DFT-r2SCAN run on Al5PtCo (space group Cm) (remark: doubtful: it includes the strain energy of another functional's geometry) finished: formation energy = -0.36 eV per atom
rev-vdW-DF2 run on Mn2SbBr (space group R3m) finished: formation energy = 0.02 eV per atom
DFT (LDA) run on MnTiO3 (space group Imma) (remark: not the ground state) finished: formation energy = -2.65 eV per atom; vs experiment: MnTiO3 (R-3): formation enthalpy = -1355.6 kJ/mol (298 K)
SevenNet-l3i5+D3(BJ) (machine-learned potential) run on YSc5N6 (space group P2/m) finished: formation energy = -2.05 eV per atom
DFT-PBEsol run on Ru8Nb2TaTi (space group R3m) finished: formation energy = -0.05 eV per atom
DFT-PBEsol run on CuAgI2 (space group P3m1) finished: formation energy = -0.30 eV per atom
PET-OMat-S (machine-learned potential) run on VCo2Si6 (space group P-3m1) finished: formation energy = -0.32 eV per atom
PET-OMAD-S (machine-learned potential) run on MoNb2N3 (space group P-3m1) finished: formation energy = -0.86 eV per atom
DFT (LDA) run on LiBS2 (space group P3m1) finished: formation energy = -0.66 eV per atom
DFT-PBEsol run on Nb5HfC3N3 (space group Cm) finished: formation energy = -1.04 eV per atom
PBEsol+D3(BJ) run on purple plague (AuAl2) (space group Fm-3m) finished: formation energy = -0.41 eV per atom; vs experiment: formation enthalpy = -30.2 kcal/mol (298 K)
PET-OMat-S (machine-learned potential) run on ordered Cd0.5Zn0.5Te (space group R3m) finished: formation energy = -0.45 eV per atom